Computed values

| formula | symmetry | system | method | result |
|---|---|---|---|---|
| Sc2InGa3Al6P12 | P1 | - | PET-OMat-S (machine-learned potential) | cell volume per atom 22.2 A^3/atom |
| boron nitride (BN) | P-6m2 | two-dimensional (2D) nanosheet, 3 layers | LDA | IP 6.04 eV |